Computed values

HfNbTa4Si12 in I222 / LAK (remark: doubtful: it includes the strain energy of another functional's geometry) / mixing energy relative to HfTa<sub>2</sub>Si<sub>6</sub> and NbTa<sub>2</sub>Si<sub>6</sub> in the C222 structure 0.657 meV per atom